DFT results

Ti4La4BaO15 (space group P3c1, No. 158)
functional: r2SCAN+SOC
spin-orbit-induced spin splitting in the valence band: 10 meV
spin-splitting energy ΔE (CB): 0.00 meV

lithium chlorite (space group P4_2/ncm, No. 138)
functional: r2SCAN+SOC
spin-orbit-induced spin splitting in the valence band: 0.00 meV
spin-splitting parameter α of the valence band: 0.00 eV Å
spin-splitting energy ΔE (CB): 0.00 meV
SOC-induced spin-splitting parameter α (conduction band): 0.00 eV Å

Sn2LiNa3O6 (space group C2/m, No. 12)
functional: r2SCAN+SOC
spin-orbit-induced spin splitting in the valence band: 0.00 meV
spin-splitting parameter α of the valence band: 0.00 eV Å
spin-splitting energy ΔE (CB): 0.00 meV
SOC-induced spin-splitting parameter α (conduction band): 0.00 eV Å

X1-lanthanum oxyorthosilicate
functional: r2SCAN+SOC
spin-orbit-induced spin splitting in the valence band: 0.00 meV
spin-splitting parameter α of the valence band: 0.00 eV Å
spin-splitting energy ΔE (CB): 0.00 meV
SOC-induced spin-splitting parameter α (conduction band): 0.00 eV Å

ordered SnSe0.5S0.5 (space group Pmc2_1, No. 26)
functional: r2SCAN+SOC
spin-orbit-induced spin splitting in the valence band: 0.00 meV
spin-splitting parameter α of the valence band: 0.19 eV Å
spin-splitting energy ΔE (CB): 27 meV

RbAsClF3 (space group P-1, No. 2)
functional: r2SCAN+SOC
spin-orbit-induced spin splitting in the valence band: 0.00 meV
spin-splitting parameter α of the valence band: 0.00 eV Å
spin-splitting energy ΔE (CB): 0.00 meV
SOC-induced spin-splitting parameter α (conduction band): 0.00 eV Å

ZnSeBr (space group P2/m, No. 10)
functional: r2SCAN+SOC
spin-orbit-induced spin splitting in the valence band: 0.00 meV
spin-splitting parameter α of the valence band: 0.00 eV Å
spin-splitting energy ΔE (CB): 0.00 meV
SOC-induced spin-splitting parameter α (conduction band): 0.00 eV Å

AgFrS (space group Cmcm, No. 63)
functional: r2SCAN+SOC
spin-orbit-induced spin splitting in the valence band: 0.00 meV
spin-splitting parameter α of the valence band: 0.00 eV Å
spin-splitting energy ΔE (CB): 0.00 meV
SOC-induced spin-splitting parameter α (conduction band): 0.00 eV Å

CaBiO2Br (space group P21/m)
functional: r2SCAN+SOC
spin-orbit-induced spin splitting in the valence band: 0.00 meV
spin-splitting parameter α of the valence band: 0.00 eV Å
spin-splitting energy ΔE (CB): 0.00 meV
SOC-induced spin-splitting parameter α (conduction band): 0.00 eV Å

IrAuS4 (space group P2/m, No. 10)
functional: r2SCAN+SOC
spin-orbit-induced spin splitting in the valence band: 0.00 meV
spin-splitting parameter α of the valence band: 0.00 eV Å
spin-splitting energy ΔE (CB): 0.00 meV
SOC-induced spin-splitting parameter α (conduction band): 0.00 eV Å

In3PbNa3Br8 (space group R-3m, No. 166)
functional: r2SCAN+SOC
spin-orbit-induced spin splitting in the valence band: 0.00 meV
spin-splitting parameter α of the valence band: 0.00 eV Å
spin-splitting energy ΔE (CB): 0.00 meV
SOC-induced spin-splitting parameter α (conduction band): 0.00 eV Å

NbLi2RbS4 (space group I-42m, No. 121)
functional: r2SCAN+SOC
spin-orbit-induced spin splitting in the valence band: 12 meV
spin-splitting energy ΔE (CB): 0.00 meV

gold difluoride (space group I4/mcm, No. 140)
functional: r2SCAN+SOC
spin-orbit-induced spin splitting in the valence band: 0.00 meV
spin-splitting parameter α of the valence band: 0.00 eV Å
spin-splitting energy ΔE (CB): 0.00 meV
SOC-induced spin-splitting parameter α (conduction band): 0.00 eV Å

AgPd2O3 (space group P-3m1)
functional: r2SCAN+SOC
spin-orbit-induced spin splitting in the valence band: 0.00 meV
spin-splitting parameter α of the valence band: 0.00 eV Å
spin-splitting energy ΔE (CB): 0.00 meV
SOC-induced spin-splitting parameter α (conduction band): 0.00 eV Å

Bi2Rh2TiZr (space group Pm, No. 6)
functional: r2SCAN+SOC
spin-orbit-induced spin splitting in the valence band: 0.00 meV
spin-splitting energy ΔE (CB): 0.00 meV
SOC-induced spin-splitting parameter α (conduction band): 0.05 eV Å

Li3Ce2AgSe6 (space group C2/m)
functional: r2SCAN+SOC
spin-orbit-induced spin splitting in the valence band: 0.00 meV
spin-splitting parameter α of the valence band: 0.00 eV Å
spin-splitting energy ΔE (CB): 0.00 meV
SOC-induced spin-splitting parameter α (conduction band): 0.00 eV Å